Calculated properties

non-crystalline HfO₂ with 6.7 surface OH groups per square nanometer, reaction Hf(NMe2)4 → HfC8H24N4(H)* (in which the surface's O-H bond parts, with what it took from the surface in brackets; Hf(NMe2)4 = tetrakis(dimethylamido)hafnium) at a full inhibitor layer of octylphosphonic acid (bound by OctPO3H2 + OH* → PC8H17O3* + H* + H2O; 5.0 per nm²), less one molecule per cell,, 1.19 nm² cell, gas at 10 Pa by transition-state theory on rev-vdW-DF2//r²SCAN+rVV10 (remark: not checked against measurements; from a constrained structure, not a true saddle; one patch of a glass that a learned potential made; the reference layer relaxed to a lower form; with estimated vibrations) -> Arrhenius activation energy of the reaction from the adsorbed state (250 °C) 3.98 eV, log10 of the rate constant of the reaction from the adsorbed state in s⁻¹ (250 °C) -28.5, log10 of the reaction probability per collision (250 °C) -42.2